First-principles data

GaEt3 adsorbed on Si0.5Ge0.5(100)-(2×1), with one H on each dimer atom, non-dissociative adsorption, θ = 0.82 nm⁻² / r2SCAN+rVV10 (remark: not checked against measurements; one random arrangement of the alloy) / adsorption energy (negative if bound) -0.66 eV
bare silicon (001) wafer surface, 2×1 reconstructed, reaction Sn (adatom) + Si (top layer) → Sn (top layer) + Si (adatom) (an adatom's exchange into the top layer), 2.36 nm² surface cell / r2SCAN+rVV10 (remark: not checked against measurements; a bare dimer is flat rather than buckled in some state; a structure isn't fully relaxed; its electronic state is in doubt) / activation barrier 1.20 eV / ΔE‡_rev 1.01 eV / maximum uphill energy along the reaction pathway, from any state to any later one 1.24 eV
otherwise H-covered Si(001)-2×1, reaction SiHCl3(g) → SiHCl2* + Cl* (dissociative adsorption; SiHCl2 goes to the As atom and Cl to the Si atom) at the two atoms of one dimer (bare Si and bare As), 2.36 nm² cell / RPBE//r2SCAN+rVV10 (remark: r2SCAN+rVV10 missed its lab check on barriers) / activation barrier relative to the adsorbed state 1.17 eV / relative energy of the transition state (zero = separated reactants) 1.40 eV / ΔE‡_rev 0.91 eV / maximum uphill energy along the reaction pathway, from any state to any later one 1.40 eV
amorphous SiO2 with 4.1 OH per nm², tetrakis(ethylmethylamido)hafnium adsorbed on a full inhibitor layer of trimethoxy(propyl)silane (bound by Si(nPr)(OMe)3 + H* → SiC5H13O2* + CH4O; 2.8 per nm²), less one molecule per cell,, 1.45 nm² cell / transition-state theory on r2SCAN+rVV10 (remark: not checked against measurements; crowded by its periodic images; one patch of a glass that a learned potential made; the slab has a lower form; with estimated vibrations) / Arrhenius activation energy for molecular desorption (250 °C) 1.09 eV / log10(A$_{des}$ / s⁻¹) for molecular desorption at 250 °C 20.4 / log10[k$_{des}$,mol (s⁻¹)] at 150 °C 7.5 / log10[k$_{des}$,mol (s⁻¹)] at 250 °C 10.0 / log10[k$_{des}$,mol (s⁻¹)] at 350 °C 11.6
transition state in the aqueous cleavage of the Al-O bond of Al(OH)2(H2O)-OSi(OH)3 (a cluster model of a silicate of Al) by water, 3 further explicit waters, in pure water, hydrolysis; at this point: Al-O breaks / B3LYP-D4/C-PCM / distance between the central Al and the leaving O 2.741 Å / modulus of the imaginary frequency ω$_i$ 64 1/cm
H-terminated Si(100)-(2×1) (one H per dimer atom), etch step (*O)(*Si)(*SiH)SiH + HCl(g) → (*Si)(*SiH)SiHCl + *OH (HCl breaking the Si-O back bond; O inserted in one of its back bonds), 1.18 nm² surface cell / r2SCAN+rVV10 (remark: its k-points omit Γ, so the gap may be too wide) / vacuum-referenced highest occupied eigenvalue of the slab prior to the step -5.34 eV / E$_{LUMO}$ (slab, before reaction, vs. vacuum) -3.49 eV
zinc blende GaN with Y on 33.3% of the cation sites, stress-free, one quasi-random Ga32Y16N48 cell / GGA-PBEsol (remark: not checked against measurements) / relative energy (wurtzite phase = 0) 67.5 meV per formula unit
amorphous HfO$_2$ with 6.7×10¹⁴ OH/cm², tricarbonyl(trimethylenemethane)ruthenium adsorbed on a full inhibitor layer of (dimethylamino)trimethylsilane (bound by SiMe3(NMe2) + H* → SiC3H9* + C2H7N; 2.5 per nm²), less one molecule per cell,, 1.19 nm² supercell / ωB97M-V//r2SCAN+rVV10 (remark: not checked against measurements; one patch of a glass that a learned potential made) / energy of molecular adsorption, with negative values meaning bound -0.85 eV
melt-quenched amorphous InGaZnO$_4$ (quench rate 270 K/ps), O atom (bonded to 2 In, 1 Ga and 1 Zn at 1.89 to 2.21 Å), pristine, quenched model 8 / HSE06 on r2SCAN geometries (remark: such values missed their lab check; a learned potential made the glass) / ¹⁷O C_Q 2.92 MHz
otherwise clean AlAs(110), reaction AsH3(g) + CH3* → AsH2* + CH4(g) (exchange with a surface group; the molecule's H atom bonds to the surface group's C atom, and the rest of the molecule stays on the surface) at a surface Al atom, a neighbouring As bears H, 1.36 nm² cell / ωB97M-V//r2SCAN+rVV10 (remark: not checked against measurements; the barrier may be largely the molecule's release from another site) / activation barrier relative to the adsorbed state 1.98 eV / relative energy of the transition state (zero = separated reactants) 1.04 eV / E$_a$,rev (from adsorbed products) 1.73 eV
amorphous AlOF, reaction Al(py)* + pyridine(g) → Al(py)2* (py = pyridine) at a top Al atom (originally bonded to 4 F and 2 O), in a rebuilt form of the surface, 1.39 nm² cell / ωB97M-V//r2SCAN+rVV10 (remark: not checked against measurements; a state may be metastable; crowded by its periodic images; one site of one small amorphous model) / ΔE of ligand uptake 0.74 eV
removal of OH from gaseous RuO(OH)$_2$ to leave RuO(OH) / B2GP-PLYP-D3(BJ)//ωB97X-D3(BJ) (remark: not checked against measurements; a ground state's spin is unsure) / BDE at 0 K 3.37 eV